Crystal; System; Functional; Remark; Result
CH3C(CH2)CH2 adsorbed on the Mo(321) surface; -; r2SCAN+rVV10//rev-vdW-DF2; the same calculation in rev-vdW-DF2 missed its lab check; E_form using CH4 gas and H2 gas as references 1.61 eV
Al(Me-amd)(CH3) adsorbed on Ru(10-11); Me-amd: N,N'-dimethylacetamidinate; rev-vdW-DF2; this method missed its lab check; ΔE_f [Al(s), CH4(g), NH3(g), H2(g) reference] 0.82 eV
O-site vacancy in an amorphous InGaZnO4 model cooled at 270 K/ps; mean over sites, Fermi level at the conduction band minimum, against ½O2; r2SCAN meta-GGA; "a learned potential made the glass; not checked against measurements; some of its traps are shallow in r2SCAN, and may ionise in a larger cell"; E_f (q = 0) 3.66 eV